Calculations on diffusion of the Mo vacancy along the coincidence interface of tetragonal MoSi2(110) with N-terminated wurtzite AlN(000-1) (matched at 4:9 surface cells, rotated by 0.1°, AlN strained by -2.8% and -3.1%) with DFT-PBEsol (remark: the same calculation in r2SCAN missed its lab check; an idealized interface) yield a segregation energy of the defect from the MoSi2 lattice interior (negative = trapped at the boundary) of -2.24 eV. With DFT-PBEsol, we obtain for diffusion of the Mo self-interstitial along the coincidence interface of tetragonal MoSi2(110) with bcc Ta(110) (matched at 3:7 surface cells, rotated by 24.7°, Ta strained by 1.4% and -3.1%) (remark: the same calculation in r2SCAN missed its lab check; an idealized interface; metastable, as the host can rebuild around the defect; the defect's lowest form includes an antisite, and might come apart) a segregation energy of the defect from the MoSi2 lattice interior (negative = trapped at the boundary) of -3.73 eV. Calculations on diffusion of the Si vacancy along the (103)[010] symmetric tilt grain boundary in C11b MoSi2 with RPBE (remark: not checked against measurements) yield a segregation energy of the defect from the MoSi2 lattice interior (negative = trapped at the boundary) of -1.78 eV. With RPBE, we obtain for diffusion of the Mo self-interstitial along the coincidence interface of tetragonal MoSi2(110) with Ti(0001) (matched at 4:9 surface cells, rotated by 0.1°, Ti strained by 2.8% and 2.5%) (remark: the same calculation in r2SCAN missed its lab check; an idealized interface; metastable, as the host can rebuild around the defect) a segregation energy of the defect from the MoSi2 lattice interior (negative = trapped at the boundary) of -5.04 eV. Calculations on diffusion of the Mo vacancy along the coincidence interface of tetragonal MoSi2(110) with Ta-terminated WC-type TaN(0001) (matched at 4:9 surface cells, rotated by 0.1°, TaN strained by 2.8% and 2.5%) with DFT (r2SCAN) (remark: this method missed its lab check; an idealized interface) yield a segregation energy of the defect from the MoSi2 lattice interior (negative = trapped at the boundary) of -2.39 eV. With DFT-PBEsol, we obtain for diffusion of the Si vacancy along the coincidence interface of tetragonal MoSi2(110) with TiN(001) (matched at 6:12 surface cells, rotated by 1.7°, TiN strained by 2.7% and -3.8%) (remark: the same calculation in r2SCAN missed its lab check; an idealized interface) a segregation energy of the defect from the MoSi2 lattice interior (negative = trapped at the boundary) of -1.94 eV.